DFT results

Task: estimate the r²SCAN+U result for monoclinic NbMn2Ba3O9 (C2/m, no. 12).
Answer: average net Bader charge per Ba atom 1.58 e, average net Bader charge per Mn atom 1.91 e, average net Bader charge per Nb atom 2.79 e and average net Bader charge per O atom -1.26 e